Task: estimate the PW91 result for ZrCuInBi (P4/nmm) (remark: doubtful: it includes the strain energy of another functional's geometry).
Answer: heat of formation -0.11 eV/atom

Measurements on MgAl2H8 (P-3m1) find a formation enthalpy of -23.1 kcal/mol.
Task: estimate the SCAN result for magnesium aluminium hydride (MgAl2H8) (No. 164) (remark: doubtful: it includes the strain energy of another functional's geometry).
Answer: heat of formation -0.09 eV/atom

Q: What does SevenNet-l3i5+D3(BJ) (machine-learned potential) give for CdO2Sn (No. 8)?
A: The heat of formation is -1.15 eV/atom.

Q: What does PET-OMAD-S (machine-learned potential) give for a freestanding sheet of diarsenic triselenide (As2Se3)?
A: The heat of formation is -0.06 eV/atom.

Task: estimate the DFT (PBEsol) result for S3SiZn (No. 9).
Answer: heat of formation -0.68 eV/atom

Q: What does DFT (PBE) give for Al12As9Sb2P (Pm)?
A: The heat of formation is -0.43 eV/atom.

Task: estimate the DFT (PBEsol) result for MoGe2 (Pnma).
Answer: heat of formation -0.26 eV/atom

Task: estimate the DFT-LDA result for Ge5STe4 (No. 8) (remark: doubtful: it includes the strain energy of another functional's geometry).
Answer: heat of formation -0.11 eV/atom

Task: estimate the MACE-MPA-0 (machine-learned potential) result for Nb3Sb (Pm-3n).
Answer: heat of formation -0.31 eV/atom

Q: What does DFT (PBE) give for Ag9AuBi2 (No. 65) (remark: doubtful: it includes the strain energy of another functional's geometry)?
A: The heat of formation is 0.04 eV/atom.

Q: What does DFT-LDA give for a freestanding sheet of Bi4GeSnTe8 (No. 12) (1L) (remark: doubtful: it includes the strain energy of another functional's geometry)?
A: The heat of formation is -0.15 eV/atom.

Task: estimate the DFT (PBE) result for AlGaN2 (No. 156).
Answer: heat of formation -0.93 eV/atom